HSE06 on r2SCAN+rVV10 geometries predicts that a slab model of the monoclinic Hf₀.₅Zr₀.₅O₂ (110) surface (P21/c, free-standing, 8 cation layers) (Hf and Zr in alternate planes, at -1.5% biaxial strain, bare) (remark: this method missed its lab check; the k-mesh can miss a band edge) has an ionisation energy (from the bulk band edge, face with the higher vacuum level) of 6.93 eV and an ionisation energy (from the bulk band edge, face with the lower vacuum level) of 6.90 eV.
r2SCAN+rVV10 gives a slab model of the monoclinic HfO₂ (011) surface (P21/c, free-standing, 8 cation layers) (with 1 × (O replaced by 2 F) on each face per 37 Å² cell) (remark: the same calculation in HSE06 missed its lab check; the k-mesh can miss a band edge) an ionisation energy (from the bulk band edge, mean of both faces) of 8.31 eV.
r2SCAN+rVV10 predicts that a free-standing (100) slab of antipolar orthorhombic (Pbca) ZrO₂ with 6 cation layers (indexed on a 10.1 × 5.3 × 5.1 Å cell, with 2 NH3 taken up on each face per 27 Å² cell) (remark: not checked against measurements; sensitive to the arrangement of H; the k-mesh can miss a band edge) has an ionisation energy (mean of both faces) of 4.65 eV.